{"formula": "InMe3 adsorbed on GaN(10-10), with one OH on each top Ga and one H on each top N", "case": "coverage 1.01 per nm², reacted: split into InC2H7O (with OH from the surface, on O) and CH3 (on Ga), 1 In-C bond opened", "xc": "rev-vdW-DF2//r2SCAN+rVV10", "remark": "not checked against measurements; other products may be lower", "adsorption energy of the reacted state relative to the gas-phase molecule (negative if exothermic) [eV]": -1.13}
{"formula": "Ga(CH3)3 on bare Ru(10-10)", "case": "coverage 1.09 per nm², reacted: split into GaCH3 (on Ru) and 2 × CH3 (on Ru), 2 Ga-C bonds opened", "xc": "vdW-DF2", "remark": "the same calculation in r2SCAN+rVV10 missed its lab check; other products may be lower", "adsorption energy of the reacted state relative to the gas-phase molecule (negative if exothermic) [eV]": -2.50}
{"formula": "Si2Cl6 adsorbed on bare monoclinic HfO2(001)", "case": "coverage 0.95 per nm², reacted: split into Si2Cl4 (on O) and 2 × Cl (on Hf), 2 Si-Cl bonds opened", "xc": "ωB97M-V//r2SCAN+rVV10", "remark": "not checked against measurements; the surface is metastable, as it has a lower form; other products may be lower", "adsorption energy of the reacted state relative to the gas-phase molecule (negative if exothermic) [eV]": -5.29}
{"formula": "ClF3 at the mono-Cl-terminated Si(111) surface, one Cl per topmost Si", "case": "coverage 0.87 per nm², reacted: split into Cl (on Si), 2 × F (on Si) and SiFCl2 (with Cl2Si from the surface, unbound), 3 Cl-F bonds opened", "xc": "rev-vdW-DF2//r2SCAN+rVV10", "remark": "not checked against measurements; other products may be lower", "adsorption energy of the reacted state relative to the gas-phase molecule (negative if exothermic) [eV]": -8.53}
{"formula": "Si2Cl6 adsorbate on bixbyite Y2O3(111) bearing 3.1 bridging F per nm² from fluorination", "case": "coverage 0.52 per nm², reacted: split into Si2Cl5 (on O and Y) and Cl (on Y), 1 Si-Cl bond opened", "xc": "RPBE-D3//r2SCAN+rVV10", "remark": "not checked against measurements; other products may be lower", "adsorption energy of the reacted state relative to the gas-phase molecule (negative if exothermic) [eV]": -3.44}